Q: What does DFT (r2SCAN) give for the Hf$_3$Si$_2$/Ge(110) metal-semiconductor junction?
A: The interface energy is 0.99 J/m².

Q: What does r2SCAN+rVV10 give for a fcc Ag(100)/cubic SrTiO$_3$(100) stack?
A: The shortest distance across is 2.43 Å and the interface dipole is 0.34 eV.

Task: estimate the r2SCAN+rVV10 result for a tetragonal NbP(001)/trigonal GeO$_2$(10$\bar{1}$1) stack.
Answer: shortest distance across 2.18 Å

Task: estimate the r2SCAN with HSE06 band edges result for the TiAl$_2$/CdS(10$\bar{1}$0) metal-semiconductor junction (remark: this method failed its lab check).
Answer: electron barrier -0.02 eV and hole barrier 2.18 eV

Q: What does r2SCAN+rVV10 give for I-42d CdSnAs2(100) on I-42d MgGeAs2(001) (remark: not checked against measurements)?
A: The valence offset (film less substrate) is 0.14 eV and the conduction offset (film less substrate) is -1.07 eV.

Task: estimate the DFT (r2SCAN) result for substitutional C on the Si site at the ZrSi$_2$(010)/Si(001) interface (0.42×10¹⁴/cm²) (remark: another sort of site lies lower; the contact is strongly strained; an idealized interface; this method failed its lab check).
Answer: segregation energy (from the interior of Si) -0.25 eV and segregation energy (from the interior of ZrSi2) -1.19 eV

Q: What does DFT (r2SCAN) give for the Hf$_2$Au/BAs(001) metal-semiconductor junction?
A: The interface energy is 0.63 J/m².

Task: estimate the DFT (r2SCAN) result for an amorphous Ti$_{0.2}$Si$_{0.8}$O$_2$ gate dielectric on monolayer MoSe$_2$ (remark: a learned potential made the glass; this method failed its lab check).
Answer: insulator density 2.360 g/cm³ and insulator's optical permittivity 2.444

Q: What does r2SCAN with HSE06 band edges give for the NiB/Si(100) metal-semiconductor junction (remark: this method failed its lab check)?
A: The electron barrier is 0.53 eV and the hole barrier is 0.59 eV.

Task: estimate the r2SCAN+rVV10 result for a tetragonal InGaAs$_2$(001) [zincblende (100)]/cubic NaBr(100) stack.
Answer: work of separation 0.47 J/m², shortest distance across 3.03 Å and interface dipole 0.71 eV

Task: estimate the r2SCAN+rVV10 with HSE06 band edges result for X$_1$-La$_2$SiO$_5$(010) on top of cubic BP(110).
Answer: valence offset (film less substrate) -2.29 eV and conduction offset (film less substrate) 2.00 eV

Task: estimate the r2SCAN+rVV10 with HSE06 band edges result for InSe(0001) [P$\bar{6}$m2] on top of trigonal La$_2$O$_3$(0001).
Answer: valence offset (film less substrate) 0.58 eV and conduction offset (film less substrate) -3.59 eV

Task: estimate the r2SCAN+rVV10 with HSE06 band edges result for rhombohedral Ca$_2$PI(0001) on top of cubic InAs(111)A.
Answer: valence offset (film less substrate) 0.67 eV and conduction offset (film less substrate) 2.70 eV

Task: estimate the r2SCAN with HSE06 band edges result for the TiAl$_2$/F-terminated diamond(100) metal-semiconductor junction (remark: this method failed its lab check).
Answer: electron barrier 1.28 eV and hole barrier 4.02 eV

Q: What does r2SCAN with HSE06's opening give for amorphous SiO2/largely crystalline HfO2 with an oxide layer of 75% Dy and 25% Sr (remark: a learned potential made the glass; 4f levels left out)?
A: The calculated slab gap is 4.885 eV.

Q: What does r2SCAN with hybrid band edges give for an amorphous Be$_{0.9}$Si$_{0.1}$O$_{1.1}$ gate dielectric on GaN (remark: a learned potential made the glass)?
A: The hole barrier is 2.207 eV.

Q: What does r2SCAN with hybrid band edges give for an amorphous Ca$_{0.8}$Zr$_{0.2}$O$_{1.2}$ gate dielectric on GaN (remark: a learned potential made the glass)?
A: The hole barrier is 0.633 eV.

Task: estimate the r2SCAN+rVV10 result for P21/c As2Se3(010) on F-43m NdPdBi(110).
Answer: work of separation 0.95 J/m², shortest distance across 2.50 Å and interface dipole 0.96 eV

Q: What does r2SCAN+rVV10 give for an orthorhombic Al$_2$TiO$_5$(010)/tetragonal AlInP$_2$(100) [zincblende (110)] stack?
A: The work of separation is 0.65 J/m², the shortest distance across is 1.70 Å and the interface dipole is 0.54 eV.

Q: What does r2SCAN+rVV10 give for an orthorhombic CaNb$_2$O$_4$(010)/α-SnWO$_4$(010) stack?
A: The work of separation is 2.07 J/m², the shortest distance across is 2.21 Å and the interface dipole is -1.80 eV.

Q: What does r2SCAN+rVV10 give for a TiN(001)/CuAl2-structured Mo$_2$B(101) stack?
A: The work of separation is 2.67 J/m², the work of adhesion (at most twice the metal's surface energy) is 2.67 J/m², the contact angle is 60 degrees and the spacing is 2.01 Å.

Task: estimate the r2SCAN+rVV10 result for P3221 SiO2(10-10) on P-6m2 WC(11-20) (remark: an idealized interface; this method failed its lab check).
Answer: inverse interface capacitance with relaxed ions -1.6 m²/F and added equivalent oxide thickness with relaxed ions -0.5 Å

Task: estimate the r2SCAN+rVV10 with HSE06 band edges result for a hexagonal NiSb(0001)/zircon-type HfSiO$_4$(100) stack (remark: this method failed a lab check: a barrier's change between two metals on one substrate).
Answer: electron barrier 2.39 eV and hole barrier 4.90 eV

Task: estimate the r2SCAN+rVV10 result for a pyrite-type PdSb$_2$(100)/olivine-type Ca$_2$GeO$_4$(101) stack.
Answer: shortest distance across 2.05 Å and interface dipole 1.85 eV